Relaxed structures from a DFT study of these cases:
- an inhibitor layer of ethanol (bound by EtOH + OH* → C2H5O* + H2O) on wurtzite CoO(0001) with 5.7 bridging OH per nm² (a model of cobalt's native oxide)
- a full inhibitor layer of ethanol (bound by EtOH + OH* → C2H5O* + H2O) on wurtzite CoO(0001) with 5.7 bridging OH per nm² (a model of cobalt's native oxide)

They can include metastable forms and reference structures, such as a clean host or a free molecule. Learned potentials proposed many of the starting structures, and made any amorphous part.

A slab (Co48H16O56), relaxed in r2SCAN+rVV10 with the first 40 atoms held:
120
Lattice="12.7368 0 0 -6.3684 11.0304 0 0 0 27.5" pbc="T T F"
H 1.754 0.906 6
H 8.122 0.905 6.001
H 0.161 3.662 6
H 6.529 3.664 6.001
H -1.429 6.42 6.001
H 4.937 6.42 6
H -3.023 9.176 6.001
H 3.343 9.177 6.001
O 1.616 0.841 6.953
O 7.983 0.842 6.953
O 4.662 0.851 7.036
O 11.029 0.853 7.035
O 0.023 3.599 6.952
O 3.07 3.609 7.035
O 6.391 3.6 6.953
O 9.437 3.61 7.036
O -1.568 6.356 6.953
O 1.477 6.366 7.035
O 4.799 6.357 6.953
O 7.845 6.368 7.035
O -3.161 9.113 6.953
O -0.115 9.124 7.035
O 3.206 9.114 6.953
O 6.253 9.125 7.036
Co -0.131 1.685 7.573
Co 6.237 1.686 7.574
Co -1.722 4.443 7.574
Co 4.645 4.444 7.574
Co -3.314 7.199 7.574
Co 3.053 7.201 7.574
Co -4.906 9.958 7.574
Co 1.461 9.959 7.574
Co 3.227 1.888 7.74
Co 9.595 1.89 7.74
Co 1.635 4.645 7.739
Co 8.002 4.647 7.74
Co 0.044 7.403 7.741
Co 6.411 7.405 7.739
Co -1.549 10.16 7.74
Co 4.818 10.162 7.739
O 6.351 1.777 9.513
O -0.083 1.9 9.512
O 4.76 4.535 9.514
O -1.673 4.659 9.513
O 3.168 7.292 9.515
O -3.265 7.417 9.513
O 1.579 10.048 9.513
O -4.86 10.172 9.512
O 3.248 1.793 9.703
O 9.546 1.922 9.702
O 1.656 4.55 9.702
O 7.952 4.679 9.702
O 0.065 7.306 9.703
O 6.36 7.437 9.702
O -1.529 10.065 9.703
O 4.763 10.192 9.702
Co 7.958 0.867 10.125
Co 1.519 0.989 10.134
Co 6.365 3.624 10.131
Co -0.072 3.747 10.135
Co 4.773 6.383 10.13
Co -1.663 6.506 10.136
Co 3.178 9.136 10.143
Co -3.258 9.264 10.136
Co 4.834 0.872 10.393
Co 11.129 1.009 10.394
Co 3.242 3.63 10.393
Co 9.538 3.77 10.393
Co 1.649 6.386 10.394
Co 7.947 6.527 10.392
Co 0.059 9.144 10.391
Co 6.35 9.285 10.393
O 8.046 0.668 12.028
O 1.433 1.097 12.049
O 6.459 3.419 12.034
O 4.869 6.181 12.033
O 3.267 8.933 12.044
O -0.157 3.854 12.05
O -1.75 6.612 12.051
O -3.349 9.368 12.051
O 4.905 0.779 12.39
O 11.09 1.071 12.394
O 3.317 3.538 12.391
O 9.499 3.831 12.392
O 1.726 6.295 12.393
O 7.907 6.587 12.389
O 0.125 9.05 12.387
O 6.307 9.347 12.393
Co 6.575 1.674 12.849
Co -0.038 2.077 12.845
Co 4.989 4.432 12.846
Co -1.628 4.835 12.845
Co -3.223 7.592 12.846
Co 1.789 9.954 12.844
Co -4.821 10.35 12.846
Co 3.176 1.639 12.871
Co 9.373 1.911 12.865
Co 1.589 4.398 12.874
Co 7.781 4.669 12.865
Co -0.004 7.154 12.872
Co 3.398 7.186 12.852
Co 6.191 7.427 12.864
Co -1.604 9.911 12.871
Co 4.59 10.184 12.877
O 2.536 0.352 14.236
O 0.946 3.109 14.237
O -0.645 5.867 14.237
O -2.241 8.625 14.237
O 3.152 10.28 14.249
O 7.951 1.981 14.256
O 6.361 4.735 14.255
O 4.779 7.474 14.263
H 9.373 0.015 14.817
H 1.521 2.617 14.833
H 7.81 2.737 14.837
H -0.07 5.377 14.835
H 6.217 5.489 14.838
H -1.663 8.135 14.832
H -3.258 10.891 14.832
H 4.651 8.207 14.875

A slab (C14Co48H44O56), relaxed in r2SCAN+rVV10 with the first 40 atoms held:
162
Lattice="12.7368 0 0 -6.3684 11.0304 0 0 0 27.5" pbc="T T F"
H 1.754 0.906 6
H 8.122 0.905 6.001
H 0.161 3.662 6
H 6.529 3.664 6.001
H -1.429 6.42 6.001
H 4.937 6.42 6
H -3.023 9.176 6.001
H 3.343 9.177 6.001
O 1.616 0.841 6.953
O 7.983 0.842 6.953
O 4.662 0.851 7.036
O 11.029 0.853 7.035
O 0.023 3.599 6.952
O 3.07 3.609 7.035
O 6.391 3.6 6.953
O 9.437 3.61 7.036
O -1.568 6.356 6.953
O 1.477 6.366 7.035
O 4.799 6.357 6.953
O 7.845 6.368 7.035
O -3.161 9.113 6.953
O -0.115 9.124 7.035
O 3.206 9.114 6.953
O 6.253 9.125 7.036
Co -0.131 1.685 7.573
Co 6.237 1.686 7.574
Co -1.722 4.443 7.574
Co 4.645 4.444 7.574
Co -3.314 7.199 7.574
Co 3.053 7.201 7.574
Co -4.906 9.958 7.574
Co 1.461 9.959 7.574
Co 3.227 1.888 7.74
Co 9.595 1.89 7.74
Co 1.635 4.645 7.739
Co 8.002 4.647 7.74
Co 0.044 7.403 7.741
Co 6.411 7.405 7.739
Co -1.549 10.16 7.74
Co 4.818 10.162 7.739
O 6.295 1.806 9.517
O -0.078 1.87 9.515
O -1.645 4.574 9.529
O 4.784 4.607 9.503
O 3.119 7.323 9.525
O -3.195 7.367 9.506
O 1.511 10.126 9.544
O -4.85 10.152 9.532
O 3.137 1.811 9.689
O 9.524 1.866 9.692
O 1.614 4.605 9.694
O 7.974 4.629 9.696
O 0.027 7.362 9.718
O 6.373 7.398 9.688
O -1.562 10.082 9.696
O 4.76 10.068 9.673
Co 6.349 3.657 10.125
Co 4.741 6.449 10.148
Co -3.248 9.212 10.133
Co 3.106 9.171 10.141
Co 1.472 0.947 10.237
Co 7.904 0.928 10.197
Co -0.045 3.698 10.209
Co -1.621 6.415 10.183
Co 4.719 0.888 10.319
Co 11.121 0.902 10.281
Co 3.225 3.676 10.286
Co 7.979 6.497 10.324
Co 9.556 3.701 10.41
Co 1.596 6.432 10.428
Co 6.362 9.226 10.407
Co 0.001 9.185 10.458
O -3.276 9.178 12.049
O 6.447 3.497 12.077
O 0.06 3.697 12.13
O -1.691 6.321 12.092
O 4.771 6.376 12.071
O 3.061 9.112 12.068
O 11.082 0.746 12.201
O 1.401 1.044 12.189
O 7.95 1.016 12.175
O 3.393 3.653 12.221
O 4.616 0.822 12.335
O 7.938 6.55 12.289
O 9.473 3.7 12.378
O 1.61 6.377 12.425
O 6.375 9.225 12.38
Co 6.231 1.67 12.463
O -0.001 9.176 12.451
Co 4.976 4.595 12.726
Co -4.754 10.234 12.723
Co -0.211 1.918 12.814
Co 7.871 4.667 12.756
Co 3.24 7.337 12.773
Co -3.137 7.396 12.765
Co 1.62 10.183 12.76
Co 1.698 4.455 12.882
Co 9.585 1.778 13.05
Co -1.54 4.571 13.006
Co 6.265 7.344 13.023
Co 4.609 10.002 13.011
Co 2.995 1.861 13.055
Co -0.148 7.223 13.065
Co -1.788 10.01 13.103
O 11.154 2.645 14.136
O 6.341 5.346 14.065
O -1.904 8.202 14.14
O 4.617 8.158 14.103
O 2.974 10.929 14.159
O -3.451 10.967 14.152
O -0.442 5.64 14.29
O 2.001 3.115 14.393
H 0.229 5.206 14.827
H 6.93 0.766 15.058
H 3.643 4.155 15.135
H -4.52 8.813 15.334
H -5.765 10.067 15.284
H 8.153 2.001 15.386
C 6.494 4.993 15.429
H 8.658 4.959 15.403
C -1.449 2.652 15.547
C 2.841 3.471 15.472
H 6.392 3.902 15.538
C -1.769 8.017 15.539
C 4.597 8.156 15.523
C -3.76 10.826 15.528
C 2.53 11.001 15.502
H 0.388 1.57 15.595
H 0.363 8.312 15.55
H 11.682 0.541 15.655
C 7.8 1.004 15.679
H 3.574 6.277 15.692
H -1.7 6.944 15.748
H 2.504 7.683 15.687
H 7.96 6.521 15.85
C -4.827 9.772 15.763
H -0.567 9.791 15.831
H 2.161 10.018 15.827
H 2.255 0.756 15.924
H 3.355 2.575 15.854
H -0.977 3.592 15.862
H 5.557 7.777 15.905
H 4.497 9.186 15.892
C -0.618 1.478 16.013
H 10.291 2.63 16.01
H 5.689 5.448 16.021
C 7.843 5.44 15.959
C 3.464 7.304 16.048
C -0.525 8.718 16.046
H -2.65 8.406 16.06
H -2.85 10.571 16.087
H 9.737 0.229 16.162
H 1.593 5.046 16.287
C 2.065 4.113 16.608
H 7.475 1.055 16.722
H -5.021 9.63 16.831
H 1.287 3.436 16.964
H 7.956 5.184 17.016
H -0.545 1.432 17.104
H 3.44 7.291 17.142
H -0.404 8.587 17.125
H 2.727 4.355 17.444
